Computed values

HSE06 on r2SCAN geometries gives interstitial Li at the Si core of the Frank partial of vacancy type in SiC (P63mc) (4H polytype, Burgers vector 1/4[0001], line along ⟨11-20⟩, fault plane (0001), lowest core structure found, one defect per 12.3 Å of line) (remark: the same calculation in r2SCAN missed its lab check in Si; the clean core has a lower form, which was corrected for) a segregation energy to the dislocation for charge state +1, sign chosen so that positive means attraction of 1.38 eV.